Within r2SCAN, an In atom (bonded to 6 O; 3.45 Å from the defect) at interstitial H (charge -1; as H on metal; nearest metals Zn at 1.7 Å, Zn at 1.7 Å, Zn at 2.6 Å, Zn at 2.7 Å and Zn at 3.0 Å) in a-In–Ga–Zn–O with cation ratio In:Ga:Zn = 2:1:3 (remark: such values missed their lab check, which had only other elements; a learned potential made the glass; usually not the lowest form at this charge; includes a lasting rearrangement of the glass) is found to have a ¹¹⁵In NMR quadrupolar coupling parameter C_Q of -234 MHz and an electric field gradient asymmetry parameter of 0.72.
Lithium at an interstitial site (Li<sub>i</sub>) in cubic STO (space group Pm-3m, #221) was studied in DD-RSH-CAM (remark: a lower state may be missing; this method missed its lab check), where its most positive stable charge equals 1 e and its lowest thermodynamically stable charge state equals 0.00 e.
the reaction Al(Me-amd)* → Al* + Me-amd* on Al/Cu-terminated θ-CuAl2(101) (Me-amd: N,N'-dimethylacetamidinate) was studied in harmonic transition-state theory on r²SCAN+rVV10//rev-vdW-DF2 (remark: the same calculation in rev-vdW-DF2 missed its lab check on barriers), where its 200 °C forward rate constant, log10(k/s⁻¹) equals 4.9, its 300 °C forward rate constant, log10(k/s⁻¹) equals 6.1, its 400 °C forward rate constant, log10(k/s⁻¹) equals 7.0 and its log10 k<sub>b</sub> (s⁻¹ per site, unit coverages) at 300 °C equals 9.1.
The etch step (*N)SiF3 + HF(g) → *NH + SiF4(g) (HF breaking the last Si-N back bond, with a neighbouring group of the surface as the proton's relay; once the site has reacted with 2 HF) on OH/NH-terminated β-Si<sub>3</sub>N<sub>4</sub>(0001) (6.0 OH/nm², 6.0 NH/nm²) (periodic slab with a lateral area of 1.50 nm²) was studied in HSE06-D3(BJ)//r²SCAN+rVV10 with a CCSD(T) cluster correction (remark: not checked against measurements; the surface is metastable, as it has a lower form), where its adsorption energy E<sub>ads</sub> before reaction (negative = exothermic) equals -0.52 eV, its net energy change from isolated reactants to isolated products equals -0.54 eV and its reaction energy ΔE<sub>r</sub> (free reactants to adsorbed products, desorption excluded) equals -0.91 eV.
Rh solute in cubic hafnium monocarbide (HfC) (space group Fm-3m, #225) (chemical-potential range limited by precipitation of the pure elements or by vacancies forming spontaneously, without other compounds as competing phases) was studied in PBEsol on r²SCAN geometries (remark: the same calculation in r2SCAN missed its lab check; this route is in doubt), where its equilibrium activation energy Q for diffusion via Hf vacancies in the Hf-rich limit, measured from its lowest-energy site equals 11.20 eV and its Q (V_Hf mechanism, equilibrium, C-rich, from the most stable site) equals 9.98 eV.
Within r2SCAN, nickel at an interstitial site (Ni<sub>i</sub>) in 4H-silicon carbide (4H structure, net charge 0) (remark: such values missed their lab check) is found to have an initial-state C 1s core-level shift (CLS) in binding energy vs. pristine bulk, mean over 4 atoms 2.0 Å from the defect centre of 0.43 eV and an initial-state C 1s core-level shift (CLS) in binding energy vs. pristine bulk, mean over 5 atoms 3.6 Å from the defect centre of 0.03 eV.
Within HSE06, a nickel atom occupying an aluminum lattice site (Ni<sub>Al</sub>) in cubic ordered In<sub>0.25</sub>Al<sub>0.75</sub>P (space group P-43m, #215) (alloy with ordered site occupancies) (remark: this method missed its lab check) is found to have a most positive stable charge of 0.00 e and a lowest thermodynamically stable charge state of -2 e.
Within ωB97M-V/SMD//B3LYP-D4, the second intermediate in the aqueous cleavage of the Si-P bond of SiH2(OH)-PH2 (a cluster model of phosphorus-doped silicon) by OH⁻ with N(CH3)4⁺ (3 further explicit waters, etchant at 1 mol/L, its parts already together, associative path; at this point: with the bond broken and a new group on the center) is found to have an IAO atomic charge at the Si centre of 1.37 e and an IAO charge on the leaving P of -0.63 e.
Al on Y's site in cubic Y2O3 (space group Ia-3) (charge -1, spin 1/2, on the Y site with 6 O at a mean 2.28 Å, about C1 symmetry, nucleus: Y with 6 O at 2.22 to 2.47 Å, 3.77 Å from the atom with the most spin) was studied in HSE06 (remark: hardly checked against measurements for such a metal; the orbital term is left out, and may be large; the isotropic part lacks core polarization), where its isotropic hyperfine constant a of yttrium-89 equals -49.1 MHz and its anisotropic ⁸⁹Y hyperfine parameter b (A∥ = a + 2b) equals -4.29 MHz.
Al(CH<sub>3</sub>)<sub>2</sub> adsorbed on Al-terminated RuAl(100) precovered with 3.1 cyclopentadienyl (Cp) per nm² (simulation cell of 1.61 nm² in the surface plane) was studied in optB88-vdW//rev-vdW-DF2 (remark: the same calculation in rev-vdW-DF2 missed its lab check on clean surfaces; an adsorbed state may be short-lived; the clean surface's cell may differ in width; it binds differently on the clean surface), where its adsorption energy relative to that on the clean surface (positive = destabilized) equals 0.10 eV.
Sn on Ga's site at the As core of the 90° Shockley partial in GaAs (space group F-43m) (Burgers vector 1/6⟨112⟩, line along ⟨110⟩, glide plane (111), core structure: glide set, with the double-period reconstruction, one defect per 16.0 Å of line) was studied in HSE06 on r²SCAN geometries (remark: the same calculation in r2SCAN missed its lab check in Si; includes the potential of a charged line, which depends on the cell), where its E<sub>b</sub> to the dislocation (E<sub>b</sub> > 0 attractive), E<sub>F</sub> − E<sub>VBM</sub> = 0.25 eV equals -0.12 eV and its E<sub>b</sub> to the dislocation (E<sub>b</sub> > 0 attractive), E<sub>F</sub> − E<sub>VBM</sub> = 1.11 eV equals 1.39 eV.
the aqueous equilibrium [Au(C3H3O4)(OH)]⁻ ⇌ [Au(C3H2O4)(OH)]²⁻ + H⁺ (ligand, in any protonation state: malonate) was studied in ωB97M-V/SMD//B3LYP-D4 with no outer waters and a literature proton hydration energy (remark: this method missed its lab check; the method's mean absolute error on like measurements is 4.1 log units), where its pKa (25 °C) equals 7.8 and its Δ<sub>r</sub>G° at 25 °C equals 44.4 kJ/mol.
Within r²SCAN ΔSCF on r²SCAN+rVV10 geometries, a Ga atom (in C2H6Ga; bonded to 2 C, and to Ge of the surface) of the adsorbed product of the step Ge-H* + GaMe3 → Ge-GaMe2* + CH4 on germanium (100) surface in the 2×1 reconstruction with one hydrogen atom bonded to each dimer atom (adsorbate coverage of 0.78 per nm²) (remark: not checked against measurements; the product may have lower forms) is found to have a XPS shift ΔE<sub>B</sub> of Ga 2p3/2 relative to Ga with 3 C neighbours in trimethylgallium vapour of -1.40 eV, a Ga 2p3/2 ΔE<sub>i</sub>, initial-state part, relative to Ga bonded to 3 C in gaseous TMGa of 0.97 eV and a final-state (screening) contribution to the Ga 2p3/2 core-level shift relative to Ga bonded to 3 C in gaseous GaMe3 of -2.37 eV.
An O atom (bonded to 2 Ga and 1 Zn at 1.80 to 1.94 Å) in a-In–Ga–Zn–O with cation ratio In:Ga:Zn = 1:2:1 (sample 5, generated by quenching, no defect introduced) was studied in r2SCAN (remark: such values missed their lab check; a learned potential made the glass), where its ¹⁷O quadrupole coupling constant (C_Q) equals 4.93 MHz and its electric field gradient asymmetry parameter equals 0.50.
Within r²SCAN ΔSCF on r²SCAN+rVV10 geometries, a C atom (in CH4Al; bonded to 3 H and Al) of the adsorbed product of the step O-AlMe(OiPr)* → O-AlHMe* + Me2C=O (earlier: AlMe2(OiPr) monomer binds at O-H and loses Me as CH4) on α-cristobalite SiO<sub>2</sub>(101) surface with 4.9 single silanol groups per nm² (adsorbate coverage of 0.61 per nm²) (remark: not checked against measurements; the product may have lower forms) is found to have a C 1s core-electron binding energy shift (ΔCEBE) relative to C attached to 3 H and Al in an isolated (CH3)2AlOCH(CH3)2 molecule of -0.66 eV, an initial-state part of the C 1s shift (relative to C bonded to 3 H and Al in gaseous AlMe2(OiPr)) of -0.16 eV and a relaxation (final-state) contribution to the C 1s core-level shift relative to C bonded to 3 H and Al in gaseous (CH3)2AlOCH(CH3)2 of -0.50 eV.
Within HISS + transition-state theory with r²SCAN prefactors, an O vacancy that has trapped two H in amorphous In–Ga–Zn oxide of composition In:Ga:Zn = 5:1:3 (per-site values, averaged) (remark: a learned potential made the glass; not checked against measurements; a larger cell would probably lower r2SCAN's barrier at most sites) is found to have a log10 rate constant (s⁻¹) for the lowest-barrier formation of H<sub>2</sub> from two metal-bound H, q = 0, T = 250 °C of 0.5.